DFT results

Task: estimate the r²SCAN result for CaRh3P2 (space group C2/m).
Answer: density ρ 7.37 g/cm^3, E_hull (compound itself excluded from the hull) 42 meV/atom, cohesive energy (E_coh) 5.20 eV/atom and N(EF) 0.34 per eV per atom

Task: estimate the r²SCAN result for Ag2BeSnTe4 (space group I-4).
Answer: density ρ 5.84 g/cm^3, E_hull (compound itself excluded from the hull) -4 meV/atom and cohesive energy (E_coh) 2.97 eV/atom

Task: estimate the r2SCAN+U+rVV10 result for Fe3Sb2O4Br4 (space group #64).
Answer: density ρ 4.68 g/cm^3 and E_hull (compound itself excluded from the hull) -2 meV/atom

Experiment gives Ga2Te3 (F-43m) a cohesive energy of 3.04 eV per atom (heats of formation). Experiment gives Ga2Te3 (sphalerite, F-43m) a density of 5.75 g/cm³.
Task: estimate the r²SCAN result for Ga2Te3 (space group #9).
Answer: density ρ 5.37 g/cm^3, E_hull (compound itself excluded from the hull) -2 meV/atom and cohesive energy (E_coh) 2.89 eV/atom